Calculated properties

compound & system & theory & remark & result \\
\hline
gaseous Sn(OtBu)4 & name: tetrakis(tert-butoxo)tin & ωB97M-V//ωB97X-D3(BJ) & - & O 2p character of the orbital vacated on vertical ionization 70 %; C 2p character of the orbital vacated on vertical ionization 22 %; hole-orbital RMS radius (vertical ionisation) 1.8 Å \\
gaseous ZrCl3(OMe) & name: trichloro(methoxo)zirconium & ωB97M-V//ωB97X-D3(BJ) & - & O 2p character of the orbital vacated on vertical ionization 46 %; Cl 3p character of the orbital vacated on vertical ionization 37 %; H 1s character of the orbital vacated on vertical ionization 9 %; C 2p character of the orbital vacated on vertical ionization 6 %; hole-orbital RMS radius (vertical ionisation) 2.2 Å \\
gaseous ClOF & name: fluorooxochlorine & ωB97M-V//ωB97X-D3(BJ) & - & O 2p character of the orbital vacated on vertical ionization 62 %; Cl 3p character of the orbital vacated on vertical ionization 33 %; hole-orbital RMS radius (vertical ionisation) 1.3 Å \\
gaseous MnO(OH) & name: hydroxooxomanganese & ωB97M-V//ωB97X-D3(BJ) & spin-contaminated & O 2p character of the orbital vacated on vertical ionization 88 %; Mn 3d character of the orbital vacated on vertical ionization 10 %; hole-orbital RMS radius (vertical ionisation) 1.2 Å \\